Simulation summary

crystal  case  theory  remark  result
ZnSnO₃ in the amorphous state  reaction Zn-O + HF → Zn-F + H-O of one molecule with one Zn-O bond, after reaction at a representative 2.09 Å Zn–O bond, attacked Zn with 5 O neighbours, leaving O with 2 Sn and 1 Zn at 97°, 122° to the bond  r2SCAN+rVV10  a learned potential made the glass; other bonds change too; the molecule falls apart with no barrier; the attacked bond doesn't fully break  q_Bader(attacked Zn) 1.32 e; leaving O Bader charge -1.32 e; Bader charge on the F atom of the molecule -0.80 e; transferred-H Bader charge 0.68 e
InGaZnO₄ in the amorphous state  reaction Zn-O + H2S → Zn-SH + H-O of one molecule with one Zn-O bond, typical 2.01 Å Zn–O bond, attacked Zn bonded to 4 O, leaving O to 2 Zn and 2 In at angles 107°, 118°, 127° to the bond, in the product  r2SCAN+rVV10  a learned potential made the glass; other bonds change too; the molecule falls apart with no barrier  q_Bader(attacked Zn) 1.22 e; leaving O Bader charge -1.27 e; Bader charge on the S atom of the molecule -0.57 e; transferred-H Bader charge 0.59 e